Simulation summary

When tetragonal N<sub>8</sub>Sc<sub>5</sub>Y<sub>3</sub> (#99) is calculated with PET-MAD-S 1.6 (machine-learned potential), the V/N is 12.7 Å³/atom.
When trigonal C<sub>4</sub>Si<sub>2</sub>TiW (#156) is calculated with r2SCAN, the V/N is 11.7 Å³/atom.
We ran PBEsol on tetragonal KHS (potassium sulfhydrate) (#87) and found that its V/N is 19.6 Å³/atom.
When orthorhombic ordered SrS<sub>0.25</sub>Se<sub>0.75</sub> (#65) is calculated with r2SCAN, the V/N is 30.0 Å³/atom.